compound & system & theory & strong-absorption onset (α = 10 μm⁻¹) [eV] & optical reflectivity at a wavelength of 589 nm [%] & n(589 nm) & k at 589 nm & n(193 nm) & k at 193 nm & measured \\
\hline
WZ GaAs & +1.8% shear strain between [0001] and [1-100] & TPSSh & 2.580 & 32.94 & 3.683 & 0.195 & 1.549 & 2.952 & unstrained GaAs (F-43m): refractive index = 3.3 (298 K) \\